DFT results

At the HSE06 on r²SCAN geometries level, a Ga atom (bonded to 4 O; 3.81 Å from the defect) at an O vacancy holding two H (charge 0; as two H on metals; the missing O was bonded to 1 Ga and 2 Zn; nearest metals Zn at 1.5 Å, Zn at 2.7 Å, Zn at 2.8 Å, Zn at 3.5 Å and Ga at 3.5 Å) in amorphous InGaZnO4 (remark: such values missed their lab check; a learned potential made the glass; the structure isn't a minimum in HSE06; includes a lasting rearrangement of the glass) shows a NQCC C_Q for Ga-71 of 14.8 MHz.